DFT results

r2SCAN+rVV10 predicts that a top Sc atom (originally bonded to 6 F) carrying 2 NH3 on ScF3(100) surface at a six-coordinate site (1.62 nm² surface cell) (remark: a state may be metastable) has a Sc Bader charge of 2.23 e, a Q_Bader(ligands, total) of 0.19 e, a Sc atom outward displacement of -0.23 Å, a d_min(Sc–surface) of 1.99 Å and a number of bonds still linking the Sc atom to the surface of 5.